Computed values

| crystal | symmetry | method | result |
|---|---|---|---|
| orthorhombic Fe6NiPt5 | Immm | r²SCAN | Ni magnetic moment 0.84 μB |
| orthorhombic CaCuPuS3 | Cmcm | r²SCAN | Pu magnetic moment 4.72 μB |
| triclinic BaCuCr2O8 | P-1 | r2SCAN+U | Cu magnetic moment 0.73 μB |
| monoclinic Na3Mn2TiSe6 | C2/m | r²SCAN | Mn magnetic moment 4.17 μB; Ti magnetic moment 0.26 μB |
| orthorhombic NbVO4 | C2221 | r2SCAN+U | V magnetic moment 1.54 μB |
| CoMn2Ti3(PO4)6 | P1 | r2SCAN+U | Co magnetic moment 2.61 μB |
| cubic TaCoNiZn | F-43m | r²SCAN | Co magnetic moment 1.43 μB; Ni magnetic moment 0.58 μB |
| orthorhombic LaMn2AmO6 | Pmc21 | r2SCAN+U | Mn magnetic moment 3.35 μB; Am magnetic moment -5.42 μB |
| hexagonal ScCo2 | P63/mmc | r²SCAN | Sc magnetic moment -0.39 μB |
| tetragonal PaPoO | P4/nmm | r2SCAN+rVV10 | Pa magnetic moment 0.79 μB; Po magnetic moment -0.07 μB; O magnetic moment -0.03 μB |
| trigonal Ba6Pt2Zn | P-31m | r²SCAN | Zn magnetic moment 0.08 μB |
| Yb3TlN | Pm-3m | r²SCAN | Yb magnetic moment 0.42 μB; Tl magnetic moment 0.11 μB |
| rhombohedral Rb4ScNp3S8 | R-3m | r2SCAN+rVV10 | Sc magnetic moment 0.06 μB; Np magnetic moment 3.63 μB |
| rhombohedral CoNi2IrAl4 | R-3m | r²SCAN | Co magnetic moment 1.23 μB; Ni magnetic moment 0.40 μB; Ir magnetic moment 0.14 μB |
| rhombohedral NaMg(CO3)2 | R-3 | r²SCAN | O magnetic moment 0.11 μB |
| cubic GdRh | Pm-3m | r²SCAN | Gd magnetic moment 7.08 μB; Rh magnetic moment -0.35 μB |
| CsGaNpBr6 | P312 | r2SCAN+U | Np magnetic moment 3.01 μB; Br magnetic moment -0.03 μB |
| orthorhombic Sr2ZnRhO5 | Cmc21 | r²SCAN | Rh magnetic moment 0.49 μB |
| LiSrUBr6 | P-31c | r2SCAN+U | U magnetic moment 2.79 μB |
| tetragonal Mn5Co4Ru | P4/mmm | r²SCAN | Ru magnetic moment -0.55 μB |
| MnCo3Pt12 | P4/mmm | r²SCAN | Mn magnetic moment 4.07 μB |
| tetragonal Ce4PaO10 | I4/m | r²SCAN | Ce magnetic moment 0.26 μB |
| La2Np2O7 | Fd-3m | r²SCAN | Np magnetic moment 2.61 μB |
| orthorhombic Ac3PuO7 | Cmcm | r2SCAN+U | Pu magnetic moment 2.79 μB |